bare Cu(111), surface Cu atom (bonded to H and 9 Cu, and to Si of the adsorbate; 0.1 Å above the adsorbate-free surface's top heavy atom; one of 2 alike) beside reacted Si2H6 (split into 2 × SiH3 (on Cu)), coverage 1.14 per nm²
functional: r2SCAN ΔSCF on r2SCAN+rVV10 geometries
remark: its lab check passed, but had no case like this; other products may be lower
Cu 2p3/2 binding energy (referenced to the Fermi level, calibrated to one measured line): 933.01 eV
Cu 2p3/2 binding energy shift relative to the substrate peak: 0.21 eV
Cu 2p3/2 initial-state shift vs. the substrate line: 0.27 eV
final-state component of the Cu 2p3/2 CLS (referenced to the substrate line): -0.06 eV